First-principles data

- orthorhombic HgCu2SiS2Se2 (Fmm2): PBEsol calculated E_gap 0.34 eV